Calculated properties

Li2CaHfF8 (I-4, #82), neutral hydrogen at an interstitial site, relative to the pure elements, supercell of 24 atoms by r2SCAN+rVV10 => formation energy 2.7 eV
BaPd2Al (R-3m), neutral Pd-on-Al antisite, 52-atom cell, from the pure elements by HSE06 hybrid DFT (remark: doubtful: it includes the strain energy of another functional's geometry) => formation energy 0.8 eV
NbPt6Sn (P4/mmm, #123), neutral platinum-on-niobium antisite defect, relative to the pure elements, supercell of 32 atoms by PET-MAD-S 1.6 (machine-learned potential) => formation energy 2.2 eV
MnCo3B2 (Fmm2), neutral Mn-on-Co antisite (next to 4 B, 7 Co and 4 Mn), 36-atom cell, from the pure elements by r2SCAN meta-GGA (remark: doubtful) => formation energy -0.1 eV
Ca4Pt3 (R-3m, #166), neutral vacant platinum site (site 2 of 2), 28-atom supercell, Pt-rich conditions by N12 (remark: doubtful: it includes the strain energy of another functional's geometry) => formation energy 1.8 eV
Ba3Sr2Ca (Cmmm, #65), neutral barium-on-strontium antisite defect, relative to the pure elements, supercell of 24 atoms by rMS-RPBEl (remark: doubtful: it includes the strain energy of another functional's geometry) => formation energy 0.0 eV
HfZr4Nb2N7 (Cm, #8), neutral vacant nitrogen site (site 4 of 7), relative to the pure elements, supercell of 42 atoms by PET-OMAD-S (machine-learned potential) => formation energy 2.1 eV
In5Al3Sb8 (Cm), neutral In vacancy (site 4 of 5), 48-atom cell, from the pure elements by MACE-MPA-0 (machine-learned potential) => formation energy 1.1 eV